Crystal & Symmetry & Functional & Volume V from ML-potential-only geometry optimization [Å3/atom] & E$_{form}$ (relaxed and evaluated with an ML potential) [eV atom⁻¹] & Energy above the convex hull after relaxation with a machine-learned potential alone [meV/atom] \\
\hline
triclinic HP$_{2}$O$_{2}$F$_{3}$ & P$\bar{1}$, no. 2 & a learned potential, which relaxed it where DFT didn't & 14.80 & -2.017 & 103 \\
trigonal Na$_{3}$V$_{3}$B$_{2}$O$_{12}$ & P31m, no. 157 & the learned potential PET-OMATPES, at its own relaxed structure and not DFT's & 11.82 & -2.366 & 109 \\
LiNi2Al2Si & P-3m1 & the learned potential PET-OMATPES, at its own relaxed structure and not DFT's & 11.68 & -0.434 & 96 \\
monoclinic CuCr$_{2}$O$_{7}$ & C2, no. 5 & a learned potential, which relaxed it where DFT didn't & 13.52 & -1.380 & 33 \\
Li3Ga3PbSn2 & P63mc & a learned potential, which relaxed it where DFT didn't & 21.19 & -0.241 & 35 \\
hexagonal MoNiAs & P$\bar{6}$2m, no. 189 & the learned potential PET-OMATPES, at its own relaxed structure and not DFT's & 13.32 & -0.192 & 43 \\